Formula; Case; Method; Remark; Result
Cl in place of one Ir atom 2.2 Å below the Ir(111) surface; -; RPBE on rescaled rev-vdW-DF2 geometries; the same calculation in rev-vdW-DF2 missed its lab check on pure metals; "ΔE for host + HCl(g) → host with Cl replacing one Ir + ½ H2(g) + Ir(s) 5.06 eV; ΔE_seg (this site minus the equivalent site at 4.4 Å depth) -0.38 eV"
non-crystalline In–Ga–Zn oxide with [In]:[Ga]:[Zn] = 4:1:1; "In atom (bonded to 6 O; 2.69 Å from the defect) at interstitial H (charge +1; as a hydroxyl; nearest metals In at 2.4 Å, In at 2.6 Å, In at 2.7 Å, Zn at 2.7 Å and In at 3.1 Å)"; HSE06 on r2SCAN geometries; "such values missed their lab check, which had only other elements; a learned potential made the glass"; quadrupole coupling constant C_Q of ¹¹⁵In 330 MHz